| formula | case | theory | remark | Ir 4f7/2 XPS peak position on a Fermi-referenced binding-energy scale calibrated with one measured line [eV] | Ir 4f7/2 relative binding energy (substrate line set to zero) [eV] | Ir 4f7/2 initial-state shift vs. the substrate line [eV] | final-state contribution to the Ir 4f7/2 core-level shift relative to the substrate peak [eV] |
|---|---|---|---|---|---|---|---|
| bare Ir(111) | surface Ir atom (bonded to H and 9 Ir; level with the adsorbate-free surface's top heavy atom; one of 5 alike) beside reacted H2Se (split into Se (on Ir) and 2 × H (on Ir)), coverage 0.98 per nm² | r2SCAN ΔSCF on r2SCAN+rVV10 geometries | its lab check passed, but had no case like this; other products may be lower | 60.35 | -0.45 | -0.45 | 0.00 |